cuprite (cuprous oxide), Hᵢ defect, in its lowest form at each charge; HSE06 hybrid DFT (remark: not checked against measurements); relaxation volume (charge 0) 2.6 Å³
CuAl (C2/m), Cu on Al's site, site of multiplicity 4 and symmetry m, lowest such form found, cell with β = 125°; r2SCAN meta-GGA; relaxation volume (100-site supercell) -3.0 Å³; Bader charge of the antisite Cu atom -0.25 e
zinc-blende gallium phosphide (F4̄3m, #216), (Hᵢ–Mg(Ga)) defect complex, in its lowest form at each charge; DD-r2SCAN (remark: not checked against measurements); relaxation volume (charge 0) 15.3 Å³; slope of the formation energy with tensile biaxial strain in the (001) plane (charge 0) -99 meV/%; slope of the formation energy with tensile strain under uniaxial stress along [110] (charge 0, minimum over orientations) -51 meV/%; slope of the formation energy with tensile strain under uniaxial stress along [110] (charge 0, maximum over orientations) -46 meV/%
MnP-type nickel monosilicide, (V(Ni)–Ru(Ni)) defect complex, in the lowest form on its migration path; RPBE (remark: a rival form or path lies close; not checked against measurements); relaxation volume 0.3 Å³
3C-silicon carbide (F4̄3m, #216), (Hᵢ–N(C)) defect complex, in its lowest form at each charge; r2SCAN meta-GGA (remark: not checked against measurements); relaxation volume (charge 0) -0.4 Å³; slope of the formation energy with tensile biaxial strain in the (001) plane (charge 0, minimum over orientations) 4 meV/%; slope of the formation energy with tensile biaxial strain in the (001) plane (charge 0, maximum over orientations) 15 meV/%; slope of the formation energy with tensile strain under uniaxial stress along [110] (charge 0, minimum over orientations) -6 meV/%; slope of the formation energy with tensile strain under uniaxial stress along [110] (charge 0, maximum over orientations) 22 meV/%
zinc-blende aluminum arsenide (F4̄3m, #216), Si(Al) defect, in its lowest form at each charge; HSE06 hybrid DFT (remark: not checked against measurements); relaxation volume (charge +1, Fermi level at the valence band top) -4.3 Å³; relaxation volume (charge +1, Fermi level at the conduction band bottom) -7.7 Å³; slope of the formation energy with tensile biaxial strain in the (001) plane (charge +1, Fermi level at the valence band top) 21 meV/%; slope of the formation energy with tensile strain under uniaxial stress along [110] (charge +1, Fermi level at the valence band top) 10 meV/%
beta-Si3N4 (P63/m), interstitial H next to interstitial H, in its lowest form at each charge; HSE06 hybrid DFT (remark: not checked against measurements); relaxation volume (charge 0) 1.1 Å³; slope of the formation energy with tensile biaxial strain in the (001) plane (charge 0) -59 meV/%; slope of the formation energy with tensile strain under uniaxial stress along [100] (charge 0) -17 meV/%
hcp ruthenium, Re(Ru) defect; r2SCAN meta-GGA (remark: the same calculation in PBEsol missed its lab check); relaxation volume 1.1 Å³; slope of the formation energy with tensile biaxial strain in the (001) plane -30 meV/%; slope of the formation energy with tensile strain under uniaxial stress along [100] -11 meV/%